First-principles data

[r2SCAN+D3(BJ)] Na3V6N11 in P4bm: hole mass (harmonic mean over directions) = 1.628 m_e
[DFT-LDA] Pt2NiIn in C2/m: formation energy = -0.22 eV/atom
[DFT-LDA] ZrSe2 in P-3m1, pressurized to 3 GPa: shear modulus (Hill average) = 36.71 GPa, Young's modulus (Hill average) = 90.98 GPa, elastic constant C11 = 132.4 GPa, elastic constant C12 = 31.32 GPa, elastic constant C13 = 25.90 GPa, elastic constant C33 = 98.35 GPa
[DFT (PBEsol)] orthorhombic LaScO3 in Pnma, ε_[100] = +4.5%, uniaxial: longest distance from O to its first shell of neighbours = 2.510 Å, mean transverse strain = -1.275 %
[DFT (PBEsol)] HfCo2Si in P4/mmm, ε_[110] = +1%, uniaxial: lattice constant a = 2.785 Å, lattice constant c = 6.451 Å, density = 10.77 g/cm³, mean distance to the nearest neighbour = 2.451 Å, shortest distance from Hf to its first shell of neighbours = 2.735 Å, longest distance from Hf to its first shell of neighbours = 2.785 Å
[MACE-MPA-0 (machine-learned potential)] InAl3P3As in Pmm2: volume = 22.7 Å³/atom
[DFT (PBE)] Sc3InAlN5 in C2/m (remark: doubtful): mean electron effective mass = 0.69 m_e
[DFT (PBE)] VNbC2 in P-6m2, biaxial ε∥ = -4.5%, (0001) plane: volume = 9.8 Å³/atom
[SevenNet-0 (machine-learned potential)] Mg2CdWO6 in Imm2: volume = 15.8 Å³/atom
[DFT (PBEsol)] MgPbBi2 in P4/mmm: volume = 28.2 Å³/atom
[DFT (PBE)] CsCl-type PdMg in Pm-3m: bulk modulus = 90 GPa
[vdW-DF-C09] TaMo2ReS8 in Pmm2: mean electron effective mass = 0.69 m_e